{"formula": "β-Si3N4(0001) surface with 6.0 NH2 and 6.0 NH groups per nm²", "case": "surface N atom (bonded to 2 H and Si, and to Hf of the adsorbate; level with the adsorbate-free surface's top heavy atom) beside intact adsorbed HfF4, coverage 0.67 per nm²", "xc": "r2SCAN on r2SCAN+rVV10 geometries", "ground-state QTAIM charge of N [e]": -1.61, "Bader charge on core-ionised N, counting the hole's positive charge [e]": -1.46}
{"formula": "(101) face of alpha-cristobalite SiO2 carrying 4.9 hydroxyls per square nanometre as single silanols", "case": "N atom (in AlClH2N; bonded to 2 H and Al; accepting an H bond from O) of the adsorbed product of the step O-AlCl2* + NH3 → O-AlCl(NH2)* + HCl (earlier: AlCl3 monomer binds at O-H and loses Cl as HCl), coverage 0.61 per nm²", "xc": "r2SCAN on r2SCAN+rVV10 geometries", "remark": "the product may have lower forms", "ground-state QTAIM charge of N [e]": -1.57, "Bader charge on core-ionised N, counting the hole's positive charge [e]": -1.34, "increase in the adsorbate's Bader electron population with the core hole (an overestimate of the charge transfer)": 0.14}